| Formula | Space group | Case | Method | Remark | Result | measured |
|---|---|---|---|---|---|---|
| tetragonal Cu₂PtMn | I4/mmm | FM configuration | r²SCAN | - | DOS within ~0.4 eV of EF 0.345 states/eV per atom; spin polarization near the Fermi level -16.03 %; highest spin moment of any atom 4.000 μ_B | - |
| NaTiSe4 | P21/c | +2% biaxial strain in the (010) plane | r2SCAN+D3(BJ) | - | total energy per atom referenced to zero strain 3.652 meV/atom; half-trace of the in-plane stress tensor (compression negative) 1.206 GPa | - |
| Ti2Ru3IrCo2 | Pmm2 | - | r²SCAN | - | DOS within ~0.2 eV of EF 0.959 states/eV per atom; spin polarization near the Fermi level -14.78 %; highest spin moment of any atom 1.782 μ_B | - |
| hexagonal CaBaNH | P6₃mc | - | HSE06 | - | volume 19.3 Å3/atom | - |
| MnPt2Se6 | C2/m | spins ferromagnetic | HSE06 | - | computed bandgap 0.00 eV | - |
| rhombohedral HgPb₃Se₂Te₂ | R3̄m | - | LDA | doubtful: it includes the strain energy of another functional's geometry | enthalpy of formation -0.36 eV/atom | - |
| orthorhombic Nb₃TiB₄ | Pmm2 | - | PBEsol | - | DOS within ~0.2 eV of EF 0.277 states/eV per atom; G_VRH 206.8 GPa; Hill-averaged Young's modulus 491.7 GPa; VRH Poisson's ratio 0.189; longitudinal sound velocity vl (polycrystalline) 8.793 km s⁻¹; transverse acoustic velocity vT in polycrystalline form 5.445 km s⁻¹ | - |
| Mg2Y3In | P-3m1 | - | WC | - | volume 25.9 Å3/atom | - |
| cubic PtNiTa₆ | Pm3̄ | - | r²SCAN | - | crystallographic density Dx 16.60 g/cm³; nearest-neighbor distance averaged over all atoms 2.625 Å; a-axis lattice constant 5.117 Å; average Ta-site bond length (14 nearest neighbors) 2.973 Å | - |
| cubic Ni₃Pu | Pm3̄m | - | r2SCAN-L | doubtful | magnetization M 1.10 μ_B/atom | - |
| Nb2Ta3Mo4 | P-3m1 | on the lattice of Nb2W3Mo4 | HISS | - | DOS within ~0.2 eV of EF 0.637 states/eV per atom | - |
| reidite (ZrSiO₄) | - | +1.5% (110) biaxial strain | CAM-B3LYP | - | computed bandgap 9.27 eV | unstrained ZrSiO4 (amorphous): band gap = 6.0 eV |
| orthorhombic AlLaMgO₄ | Aem2 | - | SevenNet-l3i5+D3(BJ) (machine-learned potential) | - | enthalpy of formation -2.97 eV/atom | - |
| orthorhombic Nb₂Zr₂CN₃ | Imm2 | - | r2SCAN-L | - | DOS within ~0.2 eV of EF 0.492 states/eV per atom | - |
| Ti3Nb2V2N7 | R3m | - | PET-MAD-S 1.6 (machine-learned potential) | - | lowest ω_opt(Γ) (< 0 if imaginary) 87.99 cm^-1 | - |
| hexagonal ReUB₃ | P6₃/mmc | +2.4% [112̄0] uniaxial strain | PBEsol | - | computed bandgap 0.00 eV | - |
| monoclinic Ta₄GaIn₃O₁₆ | C2 | - | MN15-L | - | computed bandgap 4.56 eV | - |
| TiV2NiSi2 | R-3m | -1.5% biaxial strain in the (0001) plane | PBEsol | doubtful: the average over energy may be far from the value at the Fermi level itself, and can even change the other way | DOS within ~0.2 eV of EF 1.084 states/eV per atom | - |
| OsRuRh8 | P2/m | - | PET-OMAD-S (machine-learned potential) | - | volume 13.5 Å3/atom | - |
| tetragonal MoZr₂Ge₂ | P4/mbm | - | PET-OMAD-S (machine-learned potential) | - | lowest ω_opt(Γ) (< 0 if imaginary) 93.85 cm^-1 | - |
| CaSO | Imm2 | - | HSE06 | - | a-axis lattice constant 4.224 Å; lattice parameter b 5.755 Å; c-axis length 4.528 Å; crystallographic density Dx 2.659 g/cm³; nearest-neighbor distance averaged over all atoms 1.877 Å | - |
| Fe5CoRh2 | I4/mmm | -2.25% biaxial strain in the (001) plane | PBEsol+DMFT | - | largest paramagnetic-state d-shell local moment at long times 2.431 μ_B; largest instantaneous d-shell moment m_inst 2.699 μ_B | - |
| triclinic Zr₂HfS₅Te | P1 | P1 site ordering, fraction of unlike pairs = 67% | HSE06+D3 | - | volume 24.9 Å3/atom | - |
| InTi₂N MAX phase | - | +3% (0001) biaxial strain | LDA | - | DOS within ~0.2 eV of EF 0.582 states/eV per atom | - |